According to r²SCAN+U, Ba<sub>2</sub>CrPuO<sub>6</sub> in Fm-3m has an atomic volume of 14 Å³ per atom.
According to r²SCAN linear response, Li<sub>2</sub>MnN<sub>2</sub> in Ibam has a spin-wave bandwidth (linear response) of 526 meV, a Weiss temperature from linear-response exchange parameters of -2090 K and a spin-wave speed c from linear-response exchange parameters of 200.1 km/s.